Simulation summary

layered hexagonal (held flat) Al0.75Sc0.25N with Ca on 2.08% of the cation sites and Si on 2.08% of the cation sites (stress-free, one quasi-random Al34Sc12SiCaN48 cell) was studied in r2SCAN+rVV10, where its Bader charge of Al (average) equals 2.51 e, its Bader charge of Sc (average) equals 1.88 e, its Bader charge of Ca (average) equals 1.38 e, its Bader charge of Si (average) equals 3.14 e and its Bader charge of N (average) equals -2.34 e.

Hf0.5Zr0.5O2 with the monoclinic P21/c structure and dual cation substitution by Al (9.38%) and V (9.38%) (stress-free, one quasi-random Hf13Zr13Al3V3O64 cell) was studied in r2SCAN+rVV10, where its Bader charge of Al (average) equals 2.59 e, its Bader charge of Hf (average) equals 2.72 e, its Bader charge of Zr (average) equals 2.68 e, its Bader charge of V (average) equals 2.36 e and its Bader charge of O (average) equals -1.33 e.

(Sr, Ge) co-doped layered hexagonal AlN with 4.17% Sr and 4.17% Ge on the cation sites, layers held flat (stress-free, one quasi-random Al44Sr2Ge2N48 cell) was studied in r2SCAN+rVV10, where its Bader charge of Al (average) equals 2.52 e, its Bader charge of Sr (average) equals 1.35 e, its Bader charge of Ge (average) equals 2.10 e and its Bader charge of N (average) equals -2.45 e.

Within r2SCAN+rVV10, (Mg, Sn) co-doped layered hexagonal AlN with 16.7% Mg and 16.7% Sn on the cation sites, layers held flat (stress-free, one quasi-random Al32Mg8Sn8N48 cell) is found to have a Bader charge of Al (average) of 2.52 e, a Bader charge of Mg (average) of 1.71 e, a Bader charge of Sn (average) of 2.15 e and a Bader charge of N (average) of -2.32 e.

Within r2SCAN+rVV10, anion-site P-doped (8.33%) layered hexagonal AlN, constrained flat (stress-free, Al48P4N44 cell) is found to have a Bader charge of Al (average) of 2.51 e, a Bader charge of N (average) of -2.51 e and a Bader charge of P (average) of -2.47 e.

Within r2SCAN+rVV10, zinc blende AlN co-doped with 12.5% Sr and 12.5% Ti on the cation sites (stress-free, one quasi-random Al36Sr6Ti6N48 cell) is found to have a Bader charge of Al (average) of 2.48 e, a Bader charge of Ti (average) of 2.00 e, a Bader charge of Sr (average) of 1.41 e and a Bader charge of N (average) of -2.29 e.

Within r2SCAN+rVV10, zinc blende AlN with Mg on 37.5% of the cation sites and Mo on 12.5% of the cation sites (stress-free, one quasi-random Al24Mg18Mo6N48 cell) is found to have a Bader charge of Al (average) of 2.48 e, a Bader charge of Mg (average) of 1.69 e, a Bader charge of Mo (average) of 2.22 e and a Bader charge of N (average) of -2.15 e.

layered hexagonal (held flat) Al0.75Sc0.25N with Zr on 6.25% of the cation sites and compensating vacancies on 2.08% of the cation sites (clamped to the wurtzite phase's (0001) plane at +3% biaxial strain, one quasi-random Al32Sc12Zr3N48 cell) was studied in r2SCAN+rVV10, where its Bader charge of Al (average) equals 2.51 e, its Bader charge of Sc (average) equals 1.88 e, its Bader charge of Zr (average) equals 2.31 e and its Bader charge of N (average) equals -2.29 e.

rock salt-type AlN:Be,Ge (25% Be, 25% Ge, relative to all cations) (stress-free, one quasi-random Al24Be12Ge12N48 cell) was studied in r2SCAN+rVV10, where its Bader charge of Al (average) equals 2.54 e, its Bader charge of Ge (average) equals 2.20 e, its Bader charge of Be (average) equals 1.74 e and its Bader charge of N (average) equals -2.25 e.

Within r2SCAN+rVV10, rock salt AlN with Mg on 25% of the cation sites and V on 12.5% of the cation sites (stress-free, one quasi-random Al30Mg12V6N48 cell) is found to have a Bader charge of Al (average) of 2.53 e, a Bader charge of V (average) of 2.02 e, a Bader charge of Mg (average) of 1.71 e and a Bader charge of N (average) of -2.26 e.